cubic CsLiS (P2₁3)
functional: r2SCANh
E_f: -1.4 eV per atom

2H-BaMnO₃ (P6₃/mmc)
functional: r2SCAN+U+rVV10
E_f: -2.6 eV per atom